{"compound": "ZnNiY", "space_group": "No. 51", "method": "DFT-r2SCAN", "interband ε2 (0.5 eV)": 94, "interband ε2 (0.75 eV)": 67, "interband ε2 (1 eV)": 39, "interband ε2 (1.25 eV)": 25, "interband ε2 (1.5 eV)": 22, "interband ε2 (2 eV)": 17}
{"compound": "SnRh3", "space_group": "No. 139", "method": "DFT-r2SCAN", "nearest neighbours (Rh–Rh) [Å]": 2.75, "nearest neighbours (Rh–Sn) [Å]": 2.75}
{"compound": "Ba6AuGa2N", "space_group": "P21/c", "method": "DFT-r2SCAN", "nearest neighbours (Ba–N) [Å]": 2.74, "nearest neighbours (Ba–Au) [Å]": 3.24, "nearest neighbours (Ba–Ga) [Å]": 3.42}
{"compound": "Fr2NaAlF6", "space_group": "R-3m", "method": "DFT-r2SCAN", "field gradient Vzz (Na) [×10²¹ V/m²]": -0.22, "field gradient's asymmetry (Na)": 0.00, "quadrupole coupling size (Na) [MHz]": 0.548, "highest NQR line (Na) [MHz]": 0.274}
{"compound": "YbFrCl3", "space_group": "No. 221", "method": "DFT-HSE06", "computed band gap [eV]": 2.9}
{"compound": "NiY6Te5", "space_group": "No. 12", "method": "r2SCAN+rVV10", "absorption of a small sphere in water (400 to 700 nm) [μm²/μm³]": 9.3, "absorption of a small sphere in water (700 to 1350 nm) [μm²/μm³]": 9.2}
{"compound": "ordered Sr0.25Ca0.75Ag2", "space_group": "No. 160", "method": "DFT-r2SCAN", "elastic constant (C11) [GPa]": 82.2, "elastic constant (C12) [GPa]": 47.1, "elastic constant (C13) [GPa]": 44.6, "elastic constant (C33) [GPa]": 80.0, "elastic constant (C44) [GPa]": 13.2, "elastic constant (C14) [GPa]": -3.2}
{"compound": "Sn6Zr5Sc5", "space_group": "No. 38", "method": "DFT-r2SCAN", "states at the Fermi level [per eV per atom]": 0.46}